Computed values

Within TASK on r²SCAN geometries, GaAs (space group F-43m) doped with 6.9×10²⁰ cm⁻³ Sn occupying 3.12% of the Ga sublattice (periodic array of neutral dopants, at the undoped r2SCAN lattice, no spin-orbit coupling) (remark: not checked against measurements) is found to have a doping-induced shift of the lowest level of the split conduction band edge of -0.120 eV, a spectral weight of the lowest level formed by splitting of the conduction band edge E$_{c}$ of 81 %, a change in energy on doping of the second-lowest level arising from the conduction band edge splitting of 0.101 eV and an unfolding weight of the second CBM sublevel in order of increasing energy of 18 %.
Within TASK on r²SCAN geometries, Sb-substituted ZnO (P63mc, Zn-site dopant fraction 1.39%, dopant density 5.9×10²⁰ cm⁻³) (periodic array of neutral dopants, at the undoped r2SCAN lattice, site symmetry 3m, no spin-orbit coupling) (remark: not checked against measurements; another form is close in energy, and other methods may prefer it) is found to have a doping-induced shift of the lowest level of the split conduction band edge of -1.519 eV, a spectral weight of the lowest level formed by splitting of the conduction band edge E$_{c}$ of 17 %, a change in energy on doping of the second-lowest level arising from the conduction band edge splitting of 0.200 eV and an unfolding weight of the second CBM sublevel in order of increasing energy of 82 %.
SiGe (space group F-43m) doped with 7.3×10²⁰ cm⁻³ C occupying 3.12% of the Ge sublattice (ordered alloy, periodic array of neutral dopants, at the undoped r2SCAN lattice, no spin-orbit coupling) was studied in TASK on r²SCAN geometries (remark: not checked against measurements), where its doping-induced shift of the lowest level of the split conduction band edge equals -0.063 eV, its spectral weight of the lowest level formed by splitting of the conduction band edge E$_{c}$ equals 81 %, its change in energy on doping of the second-lowest level arising from the conduction band edge splitting equals 0.101 eV and its unfolding weight of the second CBM sublevel in order of increasing energy equals 12 %.
F-43m 3C-SiC with 1.56% N occupancy of the Si site (7.6×10²⁰ cm⁻³) (periodic array of neutral dopants, at the undoped r2SCAN lattice, site symmetry 3m, no spin-orbit coupling) was studied in TASK on r²SCAN geometries (remark: not checked against measurements), where its doping-induced shift of the lowest level of the split conduction band edge (minority spin) equals -0.084 eV, its minority-spin CB edge spectral weight in the lowest split component equals 21 %, its change in energy with doping of the next-to-lowest level split from the bottom of the conduction band, for minority spin equals 0.075 eV, its host CBM character of the second-lowest CBM-derived minority-spin level equals 66 %, its shift on doping of the third-lowest level into which the conduction band edge splits (minority spin) equals 0.247 eV and its spectral weight of the third-lowest level into which the conduction band edge splits (minority spin) equals 10 %.